Task: estimate the HSE06 hybrid DFT result for β-NiUO4.
Answer: narrowing of the HSE06 gap on aligning the spins 0.05 eV and HSE06 gap with parallel spins 3.22 eV

Q: What does HSE06 hybrid DFT give for CaMnS2 (R-3m, No. 166)?
A: The narrowing of the HSE06 gap on aligning the spins is 0.86 eV and the HSE06 gap with parallel spins is 2.17 eV.

Task: estimate the HSE06 hybrid DFT result for NiTeF6 (R-3, No. 148).
Answer: narrowing of the HSE06 gap on aligning the spins 0.58 eV and HSE06 gap with parallel spins 4.24 eV

Q: What does HSE06 hybrid DFT give for brunogeierite (Fe2GeO4)?
A: The narrowing of the HSE06 gap on aligning the spins is 0.39 eV and the HSE06 gap with parallel spins is 1.77 eV.

Task: estimate the HSE06 hybrid DFT result for ilmenite-type NaMnCl3.
Answer: narrowing of the HSE06 gap on aligning the spins 0.10 eV and HSE06 gap with parallel spins 5.27 eV

Q: What does HSE06 hybrid DFT give for RbScCrF6 (P4mm, No. 99)?
A: The narrowing of the HSE06 gap on aligning the spins is 0.37 eV and the HSE06 gap with parallel spins is 3.49 eV.

Task: estimate the HSE06 hybrid DFT result for cryolite-type Na3MnF6.
Answer: narrowing of the HSE06 gap on aligning the spins 0.06 eV and HSE06 gap with parallel spins 3.60 eV

Q: What does HSE06 hybrid DFT give for Sr2MnO4 (I4/mmm)?
A: The narrowing of the HSE06 gap on aligning the spins is 1.27 eV and the HSE06 gap with parallel spins is 1.18 eV.